Calculated properties

PBEsol gives the (001) surface of Cu$_{4}$MnTe$_{4}$ [#121] (thickness t = 17.7 Å) a density of states within about 0.2 eV of the Fermi level of 0.471 states/eV per atom, a spin polarisation near the Fermi level of 45.12 % and a largest spin moment on one atom of 3.529 μB.
HISS predicts that Si substituting for V (12-fold site) in V5Se4 [I4/m] (1 in 15) has a density of states within about 0.4 eV of the Fermi level of 0.254 states/eV per atom.